crystal	space group	system	method	remark	result
monoclinic intermetallic MnNi₂	C2/m	+0.75% strain applied along the [010] axis	MEAM (force field)	-	volume 11 Å^3/atom
tetragonal intermetallic CoPd₄	I4/mmm	uud spin arrangement	DFT-PBEsol	-	DOS within ~0.4 eV of E_F 1.578 states/eV per atom; spin polarisation of the electronic states near the Fermi level -10.47 %; largest local magnetic moment (spin contribution) 1.999 μB
rhombohedral Sc₂InSe (scandium indium selenide)	R3m	-	optB88-vdW	-	DOS within ~0.2 eV of E_F 0.724 states/eV per atom; ⟨v_F⟩ 3.095 10⁵ m/s
tetragonal Cs₂TaOI₅	I4mm	-	DFT-r2SCAN	doubtful	CBM effective mass 1.00 m_0
orthorhombic intermetallic MnPt₂Ni₃	Pmmm	-	PBEsol+DMFT	-	maximum long-time d-shell magnetic moment in the paramagnetic phase 3.475 μB; maximum short-time (τ = 0) d-shell moment 3.656 μB
orthorhombic intermetallic WMoRuNi	Pmm2	-	vdW-DF-cx	-	DOS within ~0.2 eV of E_F 0.963 states/eV per atom; ⟨v_F⟩ 3.445 10⁵ m/s
tetragonal intermetallic MnFeAl	I4mm	-	DFT-PBEsol	-	DOS within ~0.2 eV of E_F 1.006 states/eV per atom; ⟨v_F⟩ 1.497 10⁵ m/s; spin polarisation of the electronic states near the Fermi level 28.95 %; largest local magnetic moment (spin contribution) 0.283 μB
monoclinic indium selenide bromide	P2₁/m	-	vdW-DF3-opt1	-	calculated smallest valence-to-conduction band gap at the same k-point 1.265 eV
TiNi2In	P4/mmm	-	DFT-r2SCAN	without LO-TO splitting	ω_max(Γ) 288 cm-1
trigonal PbCdSnS₃ (lead cadmium tin sulfide)	P3m1	-	DFT-r2SCAN	-	calculated density 6.223 g/cc; ⟨d_NN⟩ 2.841 Å; a-axis lattice constant 4.071 Å; lattice parameter c 9.939 Å; mean distance d_avg of the 6 nearest atoms from the S site 2.878 Å
Co5NiAl6	Cmmm	-	DFT-PBEsol	-	DOS within ~0.4 eV of E_F 0.566 states/eV per atom
tetragonal SrPt₂P₂ (strontium platinum phosphide)	I4/mmm	-	PET-OMat-S (machine-learned potential)	without LO-TO splitting	ω_max(Γ) 249 cm-1
monoclinic Cd₅HgS₃TeSe₂	Cm	-0.8% biaxial strain parallel to (001)	DFT-HSE06	-	distance from Hg to its farthest first-shell neighbor 2.650 Å; strain perpendicular to the (001) plane 0.918 %
tetragonal Na₂LiSbS₄	I4̄	-	DFT-PBEsol	-	E_f -0.8 eV/atom
orthorhombic AgH₂OCl	Pmma	-	DD-PBE0	-	calculated smallest valence-to-conduction band gap at the same k-point 3.933 eV
tetragonal intermetallic Pd₁₂Ag₃Sn	P4/mmm	-	DFT-r2SCAN	-	E_f -0.1 eV/atom